First-principles data

## α-cristobalite SiO2(101) slab terminated with F at an areal density of 4.9 nm⁻², etch step (*O)3SiF + Cl(g) → (*O)2SiClF + *O• (Cl• breaking the Si-O back bond, from the Si side), 1.63 nm² surface cell
HSE06-D3(BJ)//r2SCAN+rVV10 results
remark: this method missed its lab check on barriers; a lower path may exist; semilocal DFT tends to lower or remove radicals' barriers; without the halogen atom's spin-orbit coupling
transition-state energy relative to the separated reactants: 1.43 eV